Computed values

| crystal | space group | case | method | remark | result | observed |
|---|---|---|---|---|---|---|
| In | I4/mmm | (100)-oriented surface, 13.4 Å thick | LDA | doubtful: it includes the strain energy of another functional's geometry | specific surface energy 0.57 J/m^2 | In (I4/mmm): mean surface energy = 0.674 J/m² (high temperature, near melting point) |
| hafnium tantalum carbide (HfTaC2) | P4/mmm | (110)-oriented surface, 11.3 Å thick | GGA-PBEsol | - | avg. NN distance rNN 2.191 angstrom; film thickness (nucleus to nucleus) 9.096 angstrom; shortest interatomic distance 2.069 angstrom | - |
| magnesium cadmium zinc oxide (MgCdZnO3) | P21/m | Zn_Mg⁰ center, 24-atom simulation cell | r²SCAN | - | avg. 1NN radial relaxation around the defect (+ outward, − inward) 0.025 angstrom; largest displacement of a host atom 0.052 angstrom | - |
| In2Ga4P3Sb3 | Pmm2 | Zn substituting for Ga (next to 4 Sb), 1 in 8 | revPBE | - | near-Fermi-level density of states (DOS, window half-width ≈ 0.4 eV) 0.108 states/eV per atom | - |
| HfTiO4 | C2/m | (100) surface, 18.3 Å film | GGA-PBE | - | computed direct gap Eg,dir 2.316 eV | - |
| Ge2SeTe | P21/m | sheet, number of layers: 2 | r2SCAN+rVV10 | - | cleaving energy 0.50 J/m^2 | - |
| elpasolite (K2NaAlF6) | - | (110)-oriented surface, 8.6 Å thick | r2SCAN+D3(BJ)-ATM | - | electron affinity 1.59 eV | - |
| aluminum oxide (Al2O3) | R3m | (11-20)-oriented surface, 9.0 Å thick | HSE | - | electron affinity 2.68 eV | Al2O3 (phase not stated): electron affinity = 1.35 eV |
| Mg2Cd2S2TeSe | Pm | - | HSE | doubtful: it includes the strain energy of another functional's geometry | excess enthalpy over a mechanical mixture of Pm Cd4S2TeSe and Pm Mg4S2TeSe 0.642 meV/atom | - |
| B1 PbS | - | Va_Pb⁰ center, Pb-rich limit, 32-atom supercell | GGA-PBE | - | E_form 2.47 eV | - |
| Hg3SeTe2 | P3m1 | (11-20)-oriented surface, 4.5 Å thick | PET-OMat-S (machine-learned potential) | - | specific surface energy 0.06 J/m^2 | - |
| B19 MoIr | Pmma | (100) surface, 6.7 Å film | r2SCAN+rVV10 | doubtful: it includes the strain energy of another functional's geometry | specific surface energy 3.14 J/m^2 | - |
| B27 FeB | - | (010)-oriented surface, 5.9 Å thick | GGA-PBE | - | work function 4.86 eV | FeB (Pnma): work function = 3.6 eV |
| TaSi4C5 | P3m1 | N_C center (site 3 of 5), sublattice concentration 1/20 | r²SCAN | - | near-Fermi-level density of states (DOS, window half-width ≈ 0.4 eV) 0.184 states/eV per atom | - |
| YTaC2 | R-3m | (11-20) surface, 8.1 Å film | r²SCAN | - | computed band gap Eg 0.00 eV | - |
| Ga5P4As | Cm | - | HSE06@PBE | - | computed direct gap Eg,dir 2.427 eV | GaP0.8As0.2 (alloy, F-43m): smallest direct gap = 2.44 eV (polycrystal, 1e+17 carriers per cm³, 300 K, electroreflectance) |